Relaxed structures from a DFT study of a Ga vacancy near the interface of SiO2 on the polar faces of Al0.25Ga0.75N

They can include metastable forms and reference structures, such as a clean host or a free molecule. Learned potentials proposed many of the starting structures, and made any amorphous part.

A periodic cell (Al20Ga58H6N75O73Si33, charge +2, net moment 1 μB), relaxed in r2SCAN:
265
Lattice="11.4786 0 0 -0.4415 11.4701 0 0.8757 -0.6175 24.9292" pbc="T T T"
N 2.272 8.817 0.418
N 8.455 7.152 0.505
N 4.584 11.038 0.592
N 9.363 4.131 0.688
N 6.202 4.862 0.746
N 3.254 5.693 0.712
N 0.12 6.428 0.686
N 5.387 7.895 0.686
N 1.842 0.392 0.828
N 0.99 3.37 0.836
N 10.72 9.532 0.837
N 10.33 1.109 0.939
N 7.181 1.874 0.883
N 4.09 2.67 0.942
N 7.737 10.289 0.859
Ga 7.989 5.377 1.244
Ga 1.88 7.012 1.24
Ga 10.255 7.683 1.225
Ga 4.052 9.264 1.19
Al 1.021 10.039 1.244
Ga 3.695 0.822 1.285
Ga 11.116 4.679 1.321
Ga 7.175 8.478 1.306
Ga 6.75 0.054 1.353
Al 0.558 1.629 1.436
Ga 8.972 2.368 1.401
Ga 2.739 3.951 1.406
Al 4.976 6.14 1.366
Al 9.449 10.824 1.419
Ga 5.864 3.143 1.494
N 7.987 5.415 3.248
N 1.919 6.978 3.248
N 10.228 7.684 3.218
N 4.055 9.185 3.208
N 1.055 9.953 3.183
N 6.728 0.055 3.33
N 3.668 0.825 3.266
N 0.583 1.615 3.311
N 11.12 4.66 3.28
N 4.955 6.185 3.278
N 7.113 8.446 3.274
N 9.402 10.757 3.309
N 8.925 2.375 3.362
N 5.856 3.176 3.424
N 2.752 3.968 3.35
Al 5.366 7.952 3.848
Ga 10.744 9.461 3.841
Ga 1.896 0.294 3.862
Ga 10.284 1.091 3.898
Ga 4.054 2.621 3.916
Ga 0.977 3.406 3.937
Ga 9.347 4.183 3.915
Al 6.271 4.953 3.909
Al 3.206 5.716 3.895
Ga 0.118 6.444 3.87
Ga 8.473 7.179 3.886
Al 2.328 8.722 3.861
Ga 7.624 10.232 3.89
Ga 4.499 10.979 3.875
Ga 7.161 1.852 3.958
N 1.873 0.299 5.82
N 10.268 1.066 5.849
N 6.275 4.96 5.822
N 3.172 5.718 5.814
N 5.35 7.987 5.782
N 2.339 8.689 5.8
N 10.721 9.46 5.809
N 4.505 10.958 5.845
N 7.13 1.814 5.941
N 4.033 2.614 5.865
N 0.926 3.408 5.882
N 9.386 4.175 5.881
N 0.123 6.402 5.869
N 8.472 7.186 5.869
N 7.578 10.254 5.904
Al 6.658 0.026 6.36
Ga 8.968 2.363 6.432
Ga 5.789 3.189 6.418
Al 1.863 6.941 6.426
Ga 7.112 8.423 6.436
Al 4.061 9.213 6.439
Ga 1.005 9.983 6.439
Ga 9.418 10.745 6.409
Ga 3.633 0.804 6.467
Ga 0.558 1.586 6.467
Ga 2.707 3.924 6.452
Al 11.119 4.651 6.478
Ga 8.033 5.404 6.542
Ga 4.938 6.209 6.499
Ga 10.254 7.695 6.464
N 6.648 0.022 8.276
N 1.854 6.909 8.34
N 3.613 0.851 8.425
N 0.554 1.529 8.411
N 8.926 2.31 8.387
N 5.772 3.213 8.41
N 2.737 3.884 8.399
N 11.088 4.595 8.382
N 10.208 7.715 8.43
N 4.103 9.175 8.354
N 0.992 10.035 8.404
N 9.384 10.708 8.417
N 7.989 5.379 8.533
N 5.001 6.208 8.52
N 7.076 8.439 8.518
Ga 7.091 1.841 8.594
Ga 7.577 10.258 8.596
Ga 2.303 8.715 8.944
Al 1.872 0.317 9.008
Al 4.026 2.637 8.95
Ga 3.2 5.645 9.044
Ga 11.527 6.393 8.955
Ga 10.255 1.03 9.061
Ga 0.964 3.328 9.055
Ga 9.347 4.063 9.125
Al 6.256 4.914 9.146
Ga 8.471 7.179 9.125
Al 5.332 7.976 9.132
Ga 10.741 9.464 9.099
Ga 4.482 10.975 9.08
N 6.612 1.803 10.713
N 7.737 1.497 10.796
N 3.935 2.688 10.812
N 1.9 0.345 10.898
N 11.54 6.4 10.884
N 2.27 8.618 10.877
N 10.344 0.912 10.965
N 0.921 3.247 10.997
N 4.392 10.913 10.98
N 9.349 3.928 11.081
N 6.253 4.908 11.128
N 3.146 5.69 11.054
N 8.454 7.229 11.112
N 10.825 9.435 11.095
Al 1.783 6.899 11.212
N 5.299 8.074 11.17
Ga 3.711 0.867 11.301
Ga 11.147 4.583 11.595
Al 0.552 1.478 11.697
Ga 5.535 3.207 11.697
Ga 2.627 3.853 11.688
Ga 7.101 8.435 11.663
Al 3.839 9.324 11.655
Ga 1.163 10.068 11.665
Ga 8.106 5.297 11.76
Ga 4.896 6.202 11.834
Ga 10.31 7.644 11.795
Ga 9.663 10.712 11.785
Al 9.274 2.164 11.953
O 7.803 10.114 12.341
O 8.124 1.303 13.101
O 10.695 2.207 13.088
O 2.622 9.681 13.108
O 0.765 0.328 13.198
O 5.265 2.17 13.154
H 2.727 3.787 13.209
O 11.44 5.21 13.277
H 10.353 7.853 13.314
O 8.759 5.348 13.439
Si 8.2 -0.192 13.646
O 5.137 6.192 13.648
O 9.879 -0.311 13.88
Si 11.027 0.935 14.082
Si 10.162 5.259 14.248
Si 5.332 2.571 14.717
Si 3.04 9.472 14.708
O 6.502 3.699 14.847
O 3.733 8.03 14.761
O 4.179 10.605 14.846
O 6.785 10.805 14.828
Si 4.348 6.556 15.028
O 3.846 3.018 15.147
O 10.192 3.923 15.165
O 3.086 5.538 15.207
O 10.255 6.529 15.276
O 11.164 1.476 15.574
Si 5.846 -0.261 15.698
O 5.778 1.337 15.658
O 1.268 3.572 15.673
Si 2.805 4.057 15.815
O 1.88 9.551 15.817
Si 11.252 3.074 16.027
O 7.914 5.668 16.007
Si 7.255 4.182 16.196
O 5.245 6.627 16.4
Si 9.107 6.727 16.389
O 8.726 8.317 16.502
O 10.944 9.77 16.652
O 8.256 3.053 16.773
Si 0.979 9.433 17.18
O 5.243 10.668 17.204
O 6.086 4.341 17.311
O 3.126 4.065 17.364
Si 9.501 9.476 17.356
O 10.756 3.164 17.568
O 8.549 10.782 17.584
Si 5.726 5.851 17.783
O 9.62 6.298 17.857
O 1.046 7.964 17.905
Si 9.208 3.032 18.1
O 1.494 10.56 18.238
O 7.058 6.38 18.579
Si 5.486 -0.369 18.788
Si 3.244 4.751 18.798
O 4.504 5.782 18.827
O 9.917 9.002 18.85
O 4.52 0.937 18.925
O 9.058 1.632 18.862
Si 8.532 0.117 18.961
Si 8.557 5.851 19.005
O 8.715 4.232 19.083
O 1.916 5.634 19.052
O 6.958 0.102 19.21
Si 1.421 7.154 19.295
Si 1.763 -0.298 19.749
O 3.508 3.486 19.748
O 4.526 9.809 19.653
O 2.158 1.265 19.86
O 2.644 7.973 19.942
Si 3.665 1.893 19.96
Si 10.022 9.903 20.205
O 11.283 10.904 20.21
O 11.647 6.973 20.326
O 8.728 10.852 20.255
O 8.991 6.534 20.388
Si 3.369 9.223 20.664
O 2.293 10.425 20.803
Si 10.269 7.191 21.135
O 4.433 1.857 21.376
O 10.092 8.786 21.353
O 5.761 -0.306 22.082
O 3.68 8.692 22.185
Si 5.245 1.136 22.548
O 10.178 6.505 22.638
O 5.322 4.147 23.237
O 1.59 7.286 23.181
O 6.135 8.615 23.177
O 6.44 1.902 23.347
O 11.465 4.239 23.291
O 2.724 4.673 23.334
O 10.142 1.89 23.393
O 8.762 4.108 23.382
O 7.392 6.231 23.389
O 1.498 0.857 23.479
O 4.661 6.581 23.519
Si 2.717 8.373 23.48
Ga 5.992 10.352 23.53
O 8.176 -0.576 23.586
Ga 1.164 5.562 23.648
O 8.704 8.307 23.571
O 2.004 9.846 23.627
O 4.081 0.685 23.671
Ga 6.999 3.684 23.707
Si 8.948 6.723 23.687
O 10.309 10.321 23.662
Si 10.181 3.439 23.793
Si 4.175 5.049 23.832
Si 6.134 7.203 23.829
Ga 11.239 0.574 23.877
Si 2.69 -0.064 23.986
Si 8.828 9.831 24.011
H 1.893 2.746 24.739
H 11.533 9.004 24.744
H 8.018 1.224 24.785
H 5.057 2.097 24.856

A periodic cell (Al20Ga58H6N75O73Si33, charge +3), relaxed in r2SCAN:
265
Lattice="11.4786 0 0 -0.4415 11.4701 0 0.8757 -0.6175 24.9292" pbc="T T T"
N 2.282 8.819 0.429
N 8.465 7.154 0.501
N 4.597 11.041 0.605
N 9.372 4.133 0.704
N 3.263 5.696 0.72
N 0.132 6.431 0.695
N 5.395 7.897 0.693
N 1.855 0.396 0.843
N 1.002 3.374 0.847
N 6.21 4.863 0.76
N 10.731 9.537 0.846
N 7.192 1.877 0.903
N 7.747 10.291 0.872
N 10.341 1.116 0.956
N 4.103 2.673 0.957
Ga 7.997 5.383 1.24
Ga 1.891 7.016 1.241
Ga 10.263 7.687 1.219
Ga 4.063 9.268 1.19
Al 1.032 10.043 1.246
Ga 3.708 0.825 1.287
Ga 11.127 4.684 1.32
Ga 7.185 8.48 1.301
Ga 6.762 0.056 1.359
Al 0.571 1.633 1.442
Ga 8.982 2.372 1.411
Ga 2.751 3.956 1.409
Al 4.985 6.144 1.368
Al 9.46 10.828 1.421
Ga 5.875 3.147 1.506
N 10.239 7.694 3.219
N 4.068 9.194 3.217
N 1.067 9.96 3.193
N 3.681 0.83 3.279
N 0.597 1.621 3.323
N 11.134 4.667 3.288
N 7.997 5.424 3.252
N 4.965 6.192 3.283
N 1.933 6.986 3.257
N 7.123 8.453 3.276
N 9.413 10.765 3.318
N 6.741 0.063 3.353
N 8.934 2.38 3.387
N 5.869 3.179 3.447
N 2.765 3.974 3.36
Al 5.378 7.959 3.846
Ga 10.756 9.469 3.839
Ga 1.91 0.298 3.863
Ga 10.3 1.095 3.897
Ga 4.061 2.625 3.917
Ga 0.991 3.414 3.935
Ga 9.359 4.198 3.907
Al 6.281 4.964 3.905
Al 3.219 5.723 3.895
Ga 0.13 6.456 3.86
Ga 8.485 7.19 3.878
Al 2.342 8.73 3.862
Ga 7.639 10.234 3.889
Ga 4.51 10.984 3.88
Ga 7.172 1.856 3.967
N 1.891 0.308 5.833
N 6.282 4.973 5.825
N 3.186 5.725 5.822
N 5.364 7.996 5.783
N 2.356 8.702 5.809
N 10.734 9.477 5.817
N 10.288 1.077 5.863
N 4.041 2.619 5.88
N 0.941 3.418 5.889
N 9.4 4.197 5.884
N 0.136 6.423 5.865
N 8.486 7.201 5.862
N 7.594 10.261 5.916
N 4.519 10.967 5.864
N 7.141 1.824 6.001
Al 6.674 0.015 6.363
Ga 9.003 2.389 6.406
Ga 5.783 3.217 6.406
Al 1.877 6.953 6.412
Ga 7.123 8.427 6.44
Al 4.08 9.217 6.442
Ga 1.019 9.99 6.44
Ga 9.427 10.755 6.41
Ga 3.646 0.81 6.475
Ga 0.583 1.597 6.462
Ga 2.72 3.935 6.452
Al 11.14 4.675 6.457
Ga 8.039 5.429 6.527
Ga 4.949 6.228 6.503
Ga 10.262 7.712 6.456
N 6.675 0.031 8.311
N 1.873 6.921 8.328
N 0.581 1.544 8.426
Ga 7.12 1.87 8.433
N 8.94 2.345 8.394
N 5.788 3.209 8.441
N 2.756 3.885 8.413
N 11.115 4.627 8.365
N 10.214 7.744 8.426
N 4.132 9.179 8.364
N 1.009 10.044 8.418
N 9.391 10.743 8.439
N 3.627 0.857 8.452
N 7.987 5.405 8.514
N 5.016 6.215 8.53
N 7.088 8.44 8.502
Ga 7.595 10.24 8.618
Ga 0.065 6.435 8.928
Ga 2.332 8.718 8.922
Al 1.892 0.316 9.011
Ga 10.268 1.073 9.015
Al 4.048 2.642 8.964
Ga 0.976 3.357 9.033
Ga 3.214 5.659 9.028
Ga 9.359 4.128 9.052
Al 6.269 4.921 9.148
Ga 8.476 7.202 9.137
Ga 10.744 9.49 9.101
Ga 4.493 10.97 9.076
Al 5.365 7.982 9.172
N 6.665 1.291 10.809
N 3.979 2.682 10.838
N 1.905 0.323 10.942
N 10.293 1.072 10.942
N 11.558 6.467 10.86
N 2.313 8.617 10.86
N 0.906 3.274 11.006
N 9.369 4.045 10.995
N 3.14 5.683 11.035
N 4.398 10.917 10.987
N 6.265 4.919 11.133
N 8.476 7.223 11.091
N 10.796 9.534 11.104
Al 1.804 6.912 11.2
N 5.324 8.068 11.194
Ga 3.726 0.865 11.33
N 7.536 1.552 11.432
Ga 11.165 4.693 11.544
Al 0.589 1.483 11.578
Ga 1.174 9.995 11.604
Ga 2.606 3.882 11.693
Al 3.876 9.313 11.678
Al 9.337 2.398 11.809
Ga 8.121 5.375 11.753
Ga 4.872 6.258 11.825
Ga 10.293 7.707 11.779
Ga 9.589 10.834 11.773
Ga 5.382 3.424 11.868
Ga 7.134 8.341 11.92
O 7.76 10.333 12.059
O 5.373 2.169 13.145
O 2.575 9.739 13.092
O 11.78 0.855 13.194
H 2.817 3.776 13.199
O 11.44 5.165 13.264
H 10.461 7.843 13.293
O 8.77 5.241 13.42
O 9.397 1.974 13.452
O 5.015 5.959 13.62
O 7.503 8.559 13.723
Si 7.785 10.142 13.806
O 9.316 10.892 13.898
Si 10.467 0.98 14.148
Si 10.162 5.254 14.249
O 3.603 7.887 14.549
Si 5.344 2.526 14.747
Si 3.028 9.388 14.672
O 4.267 10.41 14.809
O 6.522 3.636 14.861
O 6.829 10.843 14.878
Si 4.238 6.445 14.979
O 3.845 2.984 15.107
O 10.249 3.968 15.21
O 2.97 5.446 15.223
O 10.208 6.569 15.216
O 5.695 1.245 15.64
O 10.863 1.454 15.619
Si 5.854 -0.349 15.701
O 1.258 3.351 15.698
Si 2.758 3.949 15.831
O 1.926 9.491 15.829
O 7.874 5.699 15.954
Si 11.198 3.012 16.081
Si 7.257 4.201 16.19
O 5.142 6.603 16.338
Si 9.063 6.77 16.338
O 8.73 8.372 16.483
O 10.98 9.757 16.658
O 8.268 3.097 16.788
Si 1.008 9.404 17.192
O 5.216 10.619 17.214
O 6.062 4.357 17.274
O 3.101 3.983 17.372
Si 9.532 9.494 17.366
O 10.743 3.166 17.628
O 8.603 10.815 17.595
Si 5.677 5.863 17.733
O 9.568 6.32 17.805
O 1.062 7.935 17.91
Si 9.184 3.061 18.139
O 1.532 10.535 18.24
O 7.011 6.413 18.52
Si 5.488 -0.41 18.8
Si 3.229 4.716 18.789
O 4.464 5.777 18.781
O 4.547 0.913 18.948
O 8.996 1.664 18.898
O 9.931 9.004 18.856
Si 8.543 0.123 18.973
O 1.899 5.595 19.05
Si 8.512 5.895 18.97
O 8.68 4.278 19.094
O 6.97 0.035 19.205
Si 1.415 7.119 19.301
Si 1.785 -0.31 19.746
O 4.522 9.77 19.663
O 3.539 3.474 19.756
O 2.18 1.253 19.856
Si 3.687 1.879 19.969
O 2.627 7.936 19.974
Si 10.039 9.91 20.21
O 11.302 10.908 20.198
O 8.948 6.597 20.346
O 11.622 6.941 20.309
O 8.753 10.868 20.267
Si 3.362 9.194 20.672
O 2.299 10.407 20.812
Si 10.246 7.194 21.11
O 4.434 1.855 21.396
O 10.114 8.792 21.357
O 5.777 -0.302 22.086
O 3.684 8.685 22.199
Si 5.256 1.135 22.559
O 10.149 6.49 22.605
O 5.329 4.145 23.248
O 1.585 7.291 23.198
O 6.142 8.619 23.189
O 11.468 4.245 23.307
O 2.73 4.671 23.345
O 6.448 1.9 23.367
O 10.146 1.891 23.411
O 8.767 4.112 23.403
O 7.391 6.231 23.394
O 1.511 0.864 23.5
O 4.665 6.582 23.529
Si 2.719 8.373 23.49
Ga 6.006 10.357 23.532
O 8.188 -0.57 23.604
O 8.715 8.31 23.58
O 2.008 9.847 23.646
O 4.099 0.676 23.691
Ga 7.005 3.681 23.712
Ga 1.173 5.563 23.65
Si 8.948 6.722 23.678
O 10.323 10.324 23.685
Si 10.187 3.441 23.805
Si 4.182 5.049 23.837
Si 6.137 7.204 23.833
Ga 11.25 0.578 23.884
Si 2.702 -0.064 23.998
Si 8.839 9.833 24.019
H 1.906 2.747 24.749
H 8.029 1.229 24.805
H 11.545 9.013 24.753
H 5.078 2.1 24.871

A periodic cell (Al20Ga58H6N75O73Si33, charge +1, net moment 2 μB), relaxed in r2SCAN:
265
Lattice="11.4786 0 0 -0.4415 11.4701 0 0.8757 -0.6175 24.9292" pbc="T T T"
N 2.289 8.821 0.424
N 8.473 7.155 0.499
N 4.603 11.042 0.596
N 9.38 4.135 0.689
N 6.219 4.866 0.744
N 3.271 5.695 0.718
N 0.138 6.432 0.695
N 5.403 7.901 0.69
N 1.863 0.397 0.835
N 1.007 3.373 0.845
N 10.738 9.543 0.843
N 10.349 1.111 0.939
N 7.202 1.878 0.878
N 4.109 2.671 0.941
N 7.76 10.297 0.858
Ga 10.271 7.692 1.231
Ga 4.071 9.271 1.204
Ga 3.717 0.825 1.302
Ga 11.132 4.683 1.331
Ga 8.006 5.382 1.251
Ga 1.899 7.017 1.252
Ga 7.195 8.486 1.311
Al 1.04 10.044 1.256
Ga 6.771 0.06 1.36
Al 0.574 1.631 1.447
Ga 8.991 2.372 1.408
Ga 2.76 3.952 1.415
Al 4.995 6.144 1.373
Al 9.466 10.831 1.437
Ga 5.883 3.146 1.494
N 8.007 5.423 3.25
N 10.247 7.697 3.22
N 4.078 9.196 3.217
N 1.075 9.96 3.191
N 6.749 0.061 3.323
N 3.693 0.829 3.277
N 0.6 1.618 3.319
N 11.139 4.667 3.286
N 4.977 6.192 3.279
N 1.942 6.988 3.253
N 7.133 8.457 3.273
N 9.419 10.769 3.321
N 8.946 2.381 3.36
N 5.877 3.182 3.415
N 2.775 3.973 3.354
Ga 1.919 0.301 3.874
Ga 10.299 1.102 3.926
Ga 4.083 2.628 3.932
Ga 1 3.412 3.941
Ga 9.364 4.186 3.929
Al 6.289 4.954 3.918
Al 3.23 5.723 3.902
Ga 0.137 6.455 3.874
Ga 8.49 7.19 3.893
Al 5.391 7.96 3.859
Al 2.352 8.733 3.874
Ga 10.761 9.474 3.858
Ga 7.639 10.244 3.915
Ga 4.532 10.99 3.9
Ga 7.18 1.857 3.966
N 1.899 0.308 5.827
N 6.292 4.957 5.822
N 3.197 5.727 5.813
N 5.379 7.995 5.784
N 2.37 8.704 5.808
N 10.74 9.48 5.824
N 10.284 1.084 5.877
N 7.15 1.821 5.917
N 4.064 2.62 5.873
N 0.953 3.417 5.88
N 9.404 4.179 5.889
N 0.146 6.419 5.862
N 8.492 7.206 5.864
N 7.595 10.274 5.915
N 4.548 10.972 5.868
Al 6.696 0.063 6.425
Al 1.89 6.951 6.422
Ga 9.425 10.759 6.438
Ga 3.662 0.811 6.481
Ga 0.586 1.597 6.475
Ga 8.95 2.368 6.47
Ga 5.831 3.178 6.463
Ga 2.737 3.93 6.455
Al 11.144 4.663 6.467
Ga 8.045 5.423 6.536
Ga 4.967 6.218 6.511
Ga 10.271 7.709 6.472
Ga 7.135 8.444 6.468
Al 4.101 9.223 6.457
Ga 1.03 9.995 6.453
N 6.696 0.061 8.338
N 1.886 6.919 8.326
N 3.642 0.851 8.432
N 0.604 1.541 8.42
N 8.927 2.332 8.415
N 5.785 3.218 8.418
N 2.757 3.891 8.397
N 11.13 4.622 8.361
N 10.231 7.736 8.43
N 4.15 9.181 8.367
N 1.025 10.045 8.418
N 9.398 10.738 8.45
N 7.999 5.406 8.506
N 5.026 6.222 8.518
N 7.105 8.451 8.512
Ga 7.59 10.265 8.685
Ga 7.107 1.876 8.885
Ga 0.081 6.422 8.945
Ga 2.351 8.717 8.929
Al 1.921 0.32 9.029
Ga 10.286 1.082 9.03
Al 4.049 2.641 8.95
Ga 3.232 5.652 9.038
Ga 0.989 3.352 9.054
Ga 9.371 4.115 9.063
Al 6.274 4.919 9.147
Ga 8.487 7.196 9.148
Ga 10.759 9.487 9.107
Ga 4.522 10.983 9.108
Al 5.378 7.979 9.186
N 6.809 1.919 10.779
N 3.946 2.68 10.803
N 1.95 0.323 10.945
N 10.38 1.059 10.94
N 11.581 6.449 10.873
N 2.318 8.603 10.858
N 0.934 3.269 11.013
N 9.411 4.046 10.987
N 3.16 5.673 11.035
N 4.398 10.893 10.993
N 6.269 4.921 11.118
N 8.496 7.2 11.096
N 10.812 9.52 11.095
Al 1.826 6.896 11.204
N 5.334 8.036 11.194
Ga 3.793 0.876 11.372
Al 0.631 1.474 11.599
N 7.664 1.499 11.607
Ga 5.598 3.17 11.632
Ga 11.179 4.66 11.558
Ga 1.19 10.005 11.594
Ga 2.665 3.856 11.696
Ga 8.126 5.33 11.727
Al 3.891 9.294 11.653
Ga 9.586 10.836 11.716
Al 9.293 2.351 11.77
Ga 4.91 6.187 11.828
Ga 10.31 7.695 11.771
Ga 7.145 8.309 11.922
O 7.791 10.248 11.993
O 5.217 2.139 13.112
O 2.557 9.704 13.093
O 11.896 0.771 13.215
H 2.728 3.8 13.215
O 11.409 5.154 13.286
H 10.479 7.849 13.285
O 9.673 2.14 13.422
O 8.728 5.231 13.425
O 5.008 6.049 13.651
O 7.487 8.588 13.736
Si 7.766 10.177 13.741
O 9.277 10.976 13.835
Si 10.561 1.004 14.109
Si 10.12 5.247 14.244
Si 5.276 2.517 14.681
O 3.554 7.913 14.663
Si 2.989 9.412 14.675
O 6.468 3.622 14.825
O 4.22 10.442 14.809
O 6.798 10.872 14.821
Si 4.224 6.473 15.003
O 3.8 2.975 15.129
O 10.148 6.584 15.198
O 10.211 4.019 15.285
O 2.967 5.459 15.259
O 5.663 1.268 15.624
O 10.893 1.452 15.616
Si 5.836 -0.321 15.657
O 1.224 3.387 15.716
Si 2.734 3.957 15.832
O 1.869 9.549 15.822
O 7.821 5.68 15.959
Si 11.17 3.017 16.082
Si 7.202 4.174 16.155
Si 9.012 6.753 16.324
O 5.126 6.616 16.374
O 8.668 8.35 16.508
O 10.921 9.75 16.652
O 8.215 3.077 16.774
Si 0.957 9.419 17.174
O 5.217 10.64 17.183
O 6.022 4.337 17.261
O 3.069 3.963 17.384
Si 9.477 9.479 17.362
O 10.704 3.127 17.637
O 8.544 10.797 17.599
Si 5.652 5.841 17.737
O 9.533 6.299 17.791
O 1.03 7.946 17.894
Si 9.14 3.04 18.117
O 1.465 10.541 18.243
O 6.982 6.384 18.539
Si 5.451 -0.404 18.761
Si 3.198 4.705 18.788
O 4.445 5.748 18.798
O 4.498 0.914 18.912
O 8.943 1.65 18.892
O 9.896 9.004 18.855
Si 8.491 0.113 18.971
O 1.87 5.597 19.033
Si 8.489 5.869 18.96
O 8.649 4.254 19.087
O 6.92 0.035 19.218
Si 1.39 7.122 19.277
O 4.477 9.78 19.63
Si 1.741 -0.319 19.753
O 3.483 3.466 19.771
O 2.151 1.239 19.878
O 2.612 7.928 19.947
Si 3.658 1.871 19.958
Si 9.998 9.907 20.208
O 11.258 10.91 20.216
O 8.938 6.57 20.335
O 11.604 6.952 20.297
O 8.707 10.859 20.265
Si 3.337 9.186 20.652
O 2.256 10.382 20.804
Si 10.225 7.186 21.099
O 10.075 8.781 21.346
O 4.448 1.835 21.362
O 5.771 -0.318 22.089
O 3.675 8.669 22.172
Si 5.261 1.129 22.542
O 10.14 6.49 22.596
O 5.33 4.143 23.243
O 1.588 7.294 23.196
O 6.137 8.616 23.18
O 6.458 1.902 23.331
O 11.47 4.259 23.291
O 2.736 4.677 23.341
O 10.172 1.897 23.39
O 8.772 4.101 23.382
O 7.395 6.233 23.393
O 1.518 0.859 23.484
O 4.671 6.581 23.526
Si 2.728 8.373 23.485
Ga 6.008 10.354 23.541
O 8.193 -0.577 23.583
O 8.714 8.311 23.575
O 2.032 9.853 23.629
O 10.326 10.325 23.647
O 4.098 0.696 23.672
Ga 7.01 3.682 23.711
Ga 1.179 5.567 23.661
Si 8.951 6.726 23.682
Si 10.195 3.444 23.796
Si 4.188 5.049 23.842
Si 6.142 7.207 23.837
Ga 11.259 0.575 23.881
Si 2.712 -0.059 23.995
Si 8.849 9.835 24.012
H 1.91 2.747 24.747
H 8.042 1.226 24.781
H 11.549 9.018 24.75
H 5.066 2.092 24.855
